β-Si$_{3}$N$_{4}$, selenium at the nitrogen position (SeN), charge -2, spin 1/2, on the N site with 3 Si at a mean 1.74 Å, about C1 symmetry, nucleus: N with 3 Si at 1.71 to 1.79 Å, 1.79 Å from the atom with the most spin
functional: hybrid DFT (HSE06)
remark: this charge is never the stable one
¹⁴N Fermi contact hyperfine constant: 42.0 MHz
nitrogen-14 anisotropic hyperfine parameter (A∥ − a)/2: 2.98 MHz
C$_{Q}$(¹⁴N): -2.37 MHz
EFG asymmetry parameter η: 0.09
∫(ρ↑ − ρ↓) dV over the atom's Voronoi cell: 0.073 electrons
local s-channel spin population (PAW-sphere projection): 0.014 electrons

α-cristobalite SiO2(101) with 4.9 single silanols per nm², band of the symmetric C-H stretch of CH3 bonded to N (4 modes per cell) at the reacting site after the step O-SiMe3* + SiH(NMe2)3 → O-SiH(NMe2)2* + SiMe3(NMe2) (earlier: SiMe3(NMe2) binds at O-H and loses NMe2 as HNMe2), 1.6 nm² cell
functional: DFT (PBEsol)
remark: the product may have lower forms
average bond length for the stretching mode: 1.108 Å

unsupported 6-cation-layer ZrO$_{2}$ ($\bar{1}$11) slab cleaved from the monoclinic P21/c phase, no adsorbates, 1 Ce_Zr per 44 Å² supercell, dopants in the mid-film layers
functional: r²SCAN+rVV10
remark: not checked against measurements
mean change on doping in the bond vectors of cation layer 1, counted from the surface, mean of both faces: 0.01 Å
mean change on doping in the bond vectors of cation layer 2, counted from the surface, mean of both faces: 0.02 Å
mean change on doping in the bond vectors of cation layer 3, counted from the surface, mean of both faces: 0.07 Å

V_Si near the interface of HfO$_{2}$/SiO$_{2}$ on Si$_{0.5}$Ge$_{0.5}$(001) strained to Si, 7.4 Å into the Si$_{0.5}$Ge$_{0.5}$ from interface 1, the upper (001) face of Si$_{0.5}$Ge$_{0.5}$ against SiO$_{2}$, site bonded to 4 Si
functional: hybrid DFT (HSE06)
remark: one site in one model
integrated spin density in charge state 0: 0.00 μ_B
smallest Si-Si interatomic distance across the vacant site (charge state 0): 2.82 Å

cyclo[CH$_{2}$CHCHCHCHCH]* → C$_{6}$H$_{6}$* + H* on Pt(111)
functional: harmonic transition-state theory on rev-vdW-DF2
remark: this method missed its lab check on barriers
lg(k$_{fwd}$/s⁻¹) at 200 °C: 7.2
lg(k$_{fwd}$/s⁻¹) at 300 °C: 8.4
lg(k$_{fwd}$/s⁻¹) at 400 °C: 9.2
log10 of the reverse rate constant in s⁻¹ at 300 °C, per site at unit coverages: 3.6

the reaction SiHF2* → SiHF* + F* on Co/Si-terminated CoSi2(110)
functional: harmonic transition-state theory on RPBE//rev-vdW-DF2
lg(k$_{fwd}$/s⁻¹) at 200 °C: 5.4
lg(k$_{fwd}$/s⁻¹) at 300 °C: 6.8
lg(k$_{fwd}$/s⁻¹) at 400 °C: 7.8
log10 of the reverse rate constant in s⁻¹ at 300 °C, per site at unit coverages: 9.8

the reaction Hf(CH2)(CH3)Cp2* → Hf(CH3)Cp2* + CH2* on Hf/N-terminated HfN(100)
functional: r²SCAN+rVV10//rev-vdW-DF2
remark: the same calculation in rev-vdW-DF2 missed its lab check
activation barrier relative to the adsorbed reactant: 1.05 eV

CH$_{2}$CHCH$_{2}$O* + O* -> CH$_{2}$CHCHO* + OH* on Ni (111)
functional: optB88-vdW//rev-vdW-DF2
remark: not checked against measurements
energy change of the surface reaction, each species adsorbed on its own: -0.22 eV

amorphous phase of Zn$_{2}$SiO$_{4}$, reaction Si-O + CH3OH → Si-OCH3 + H-O of one molecule with one Si-O bond, at one 1.66 Å bond picked for a low transition state and for a low product, with the attacked Si bonded to 4 O, and the leaving O to 1 Si and 2 Zn at angles of 125° and 130° to the bond, at the transition state
functional: r²SCAN+rVV10
remark: a learned potential made the glass; other bonds change too; the highest of 2 saddles
imaginary frequency ω$_{i}$ of the unstable mode in an otherwise rigid glass: 172 cm-1
distance between the attacked Si and the leaving O: 1.79 Å
distance of the molecule's oxygen atom from the attacked silicon atom: 2.20 Å
distance between the attacking molecule's oxygen and the transferring hydrogen: 1.52 Å
d(O_leaving–H_transferred): 1.02 Å

HfZrO4 (Pc), interstitial N, net spin 1 μB at charge +4 and 0 μB at charge +3, in a metastable form at charge +4
functional: hybrid DFT (HSE06)
remark: one charge is never the lowest (negative U)
total mass-weighted distortion ΔQ (+4/+3): 3.22 amu^½ Å
maximum displacement of any atom between the q = +4 and q = +3 geometries: 0.16 Å

rutile TiO$_{2}$, nickel at the titanium position (NiTi), charge -2, spin 1, about D2h symmetry, nucleus: Ti with 6 O at 1.87 to 2.01 Å, 2.9 Å from the atom with the most spin, mean of 2 alike
functional: PBEsol on HSE06 geometries
remark: not checked against measurements
e²qQ/h of ⁴⁷Ti: 19.4 MHz

adsorbate-free Al (111) facet, surface Al atom (bonded to 9 Al, and to Si of the adsorbate; level with the adsorbate-free surface's top heavy atom) beside the adsorbed product of the step SiH2Cl* → SiH2* + Cl* (earlier: SiH2Cl2 dissociates at its bond to Cl), surface concentration Γ = 0.91 nm⁻²
functional: r²SCAN+rVV10
remark: the product may have lower forms
shortest Al-Al bond distance: 2.76 Å
d$_{max}$(Al–Al): 2.96 Å
distance from surface Al to the bonded Si atom of the adsorbate: 2.71 Å

subsurface interstitial O in stepped Ir(211), O coverage 5.5 atoms/nm² (4 per cell), most weakly bound atom at its most stable subsurface site within 2.15 Å of the surface, the rest staying adsorbed
functional: BEEF-vdW on rescaled rev-vdW-DF2 geometries
remark: the same calculation in rev-vdW-DF2 missed its lab check on pure metals
energy difference ΔE with respect to O at the surface adsorption site: 2.03 eV

beta-Ga$_{2}$O$_{3}$, selenium at the oxygen position (SeO), on O bonded to 3 Ga at 1.91 Å on average, magnetization 1 μB per cell at charge +3 and 0 μB per cell at charge +2
functional: hybrid DFT (HSE06)
remark: one charge is never the lowest (negative U); the host also self-traps holes; such energies were too low in their lab check
vertical absorption energy for exciting a valence band electron to the defect at charge +3: 2.04 eV

RuF4 adsorbed on Al/Ru-terminated RuAl(110)
functional: optB88-vdW//rev-vdW-DF2
remark: the same calculation in rev-vdW-DF2 missed its lab check on binding energies; some starts fell apart, so it may be short-lived
harmonic free energy of adsorption at 10 Pa and 200 °C: -3.98 eV
harmonic free energy of adsorption at 10 Pa and 300 °C: -3.68 eV
harmonic free energy of adsorption at 10 Pa and 400 °C: -3.39 eV

amorphous In-Ga-Zn oxide (In:Ga:Zn = 1:4:1), O atom (bonded to 2 Ga and 1 Zn; 3.46 Å from the defect) at interstitial H (charge +1; as a hydroxyl; nearest metals Ga at 2.4 Å, Ga at 2.4 Å, Ga at 2.8 Å, Zn at 3.0 Å and Ga at 3.1 Å)
functional: DFT (r2SCAN)
remark: such values missed their lab check; a learned potential made the glass; the sign means little, as η is near 1
NQCC C_Q for ¹⁷O: 4.21 MHz
EFG asymmetry parameter η: 0.94

wurtzite AlN (#186), aluminum-site vacancy complexed with magnesium at the aluminum position (VAl–MgAl), charge 0, spin 1, about Cs symmetry, nucleus: N with 3 Al at 1.89 to 1.90 Å, with the most spin
functional: r²SCAN on HSE06 geometries
remark: the ground state is unsure; may be spin-contaminated; in a test radical the isotropic part was over 25% off the all-electron value
¹⁴N Fermi contact hyperfine constant: 24.7 MHz
nitrogen-14 anisotropic hyperfine parameter (A∥ − a)/2: 18.7 MHz

am-Ta$_{2}$O$_{5}$ with a surface OH concentration of 4.7 per nm², Cl atom (in Cl3Ti; bonded to Ti; accepting an H bond from O; one of 3 alike) of the adsorbed product of the step O-H* + TiCl4 → O-TiCl3* + HCl, surface concentration Γ = 0.79 nm⁻²
functional: r²SCAN+rVV10
remark: one small patch, and a learned potential made the glass; the surface is metastable, as it has a lower form; the product may have lower forms
Cl–Ti bond length: 2.28 Å
acceptor···H separation in the H bond accepted from O–H: 2.20 Å
perpendicular height above the outermost heavy atom of the adsorbate-free substrate: -0.1 Å

amorphous CaMgSi2O6, one H2O molecule, at one cell's bottleneck, in a ring of 4 Ca, 1 Si and 5 O atoms, centred 1.83 Å from the nearest atom of the undisturbed glass, closest contact H to O 1.47 Å
functional: r²SCAN on r²SCAN+rVV10 geometries
remark: not checked against measurements; a learned potential made the glass; bonds of the glass change; for the intact gas, which may also react with the glass
E$_{TS}$ − E$_{gas}$ for permeation (TS: highest point of the easiest path through the glass, gas: free-gas reference state): 0.51 eV
overall diffusion barrier along the optimal minimum-energy path (MEP) through the glass, referenced to the lowest-energy site: 1.34 eV

ferroelectric orthorhombic HfO$_{2}$, silicon at the hafnium position complexed with silicon at the hafnium position (SiHf–SiHf), charge -2, C1 symmetry, local vibrational mode: the 2nd highest of 7
functional: HSE06 at r²SCAN's lattice
remark: its lab check passed, but had no case like this
harmonic wavenumber: 931 cm-1

reaction 2 W(s) + NH3(g) → W2N(s) + 3/2 H2(g)
functional: rev-vdW-DF2
remark: not checked against measurements
reaction energy (electronic): 0.04 eV
ΔG at 200 °C with each gas at 1 bar: -0.40 eV
ΔG at 300 °C with each gas at 1 bar: -0.43 eV
ΔG at 400 °C with each gas at 1 bar: -0.46 eV

gaseous Hf(OMe)4(NMe3)⁺, doublet, in loosely held pieces, cation of: tetramethoxo(trimethylamine)hafnium
functional: ωB97X-D3(BJ)
Hf-O distance (min.): 1.905 Å
Hf–N separation: 3.664 Å

TiSi2 (Cmcm), free-standing 0.45 nm diameter [100] nanowire, 4 atoms per repeat, as TiSi3, 300 K, current along the wire
functional: DFT (r2SCAN)
remark: not checked against measurements; partly reconstructed from the ideal cut; magnetic here, unlike the bulk, perhaps spuriously
ballistic conductance: 1.50 G₀
Sharvin conductance per unit area: 0.722 ×10¹⁵ S/m²
specific ballistic conductance (G/A) divided by its bulk value: 1.99
ratio of electrical conductivity to that of the bulk for a common constant relaxation time: 1.93
percentage of ballistic conductance carried by majority-spin electrons: 99 %

one Ar atom on freestanding graphene with an SW defect
functional: HSE06-D3(BJ) on r²SCAN+rVV10 geometries
remark: r2SCAN+rVV10 missed its lab check on the few such cases measured; bonds of the sheet break open; partly strain, at r2SCAN+rVV10's lattice constant
permeation TS energy (gas-phase reference): 14.63 eV
permeation barrier from the physisorbed state: 14.74 eV